{"formula": "Li2Zr2CN2", "sg": "R-3m", "xc": "DFT-r2SCAN", "net moment [μB/atom]": 0.00}
{"formula": "cobalt trifluoride", "sg": "C2/c", "case": "transition: Néel", "xc": "r²SCAN+U fit to orders, mean field", "mean-field Néel temperature by the fit to orders [K]": 523}
{"formula": "rubidium hexafluoroniobate", "sg": "R-3", "xc": "DD-r²SCANH with spin-orbit coupling", "calculated band gap [eV]": 11.10}
{"formula": "cesium calcium chloride", "sg": "P63/mmc", "xc": "DFT-r2SCAN", "energy of formation [eV/atom]": -2.57}
{"formula": "RbWBr6", "sg": "C2/c", "xc": "r²SCAN+U+rVV10", "density [g/cm³]": 5.04, "energy above competing phases [meV/atom]": 2}
{"formula": "CsV2F7", "sg": "P2/c", "xc": "r²SCAN+U", "energy of formation [eV/atom]": -3.21}
{"formula": "ScZrGe3", "sg": "Pmmn", "xc": "DFT-r2SCAN", "net moment [μB/atom]": 0.00}
{"formula": "Na2FeO4", "sg": "Cmcm", "xc": "DFT-r2SCAN", "share of O p in the valence edge [%]": 70}
{"formula": "Pb5Mg2Te2I10", "sg": "P-3m1", "xc": "r²SCAN+rVV10", "density [g/cm³]": 5.97, "energy above competing phases [meV/atom]": 25, "cohesive energy [eV/atom]": 2.85}
{"formula": "Mg2Mo3O8", "sg": "P63mc", "xc": "r²SCAN+U", "bulk modulus [GPa]": 179}
{"formula": "boron oxide", "sg": "P63/m", "experimental value": "B2O3 (hexagonal, P3121): formation enthalpy = -1272 kJ/mol", "xc": "r²SCAN+rVV10", "energy of formation [eV/atom]": -2.53}
{"formula": "Sc6CoSb2", "sg": "P-62m", "xc": "DFT-PBE", "density [g/cm³]": 4.82, "energy above competing phases [meV/atom]": 1, "cohesive energy [eV/atom]": 4.52, "states at Fermi level [per eV per atom]": 1.34}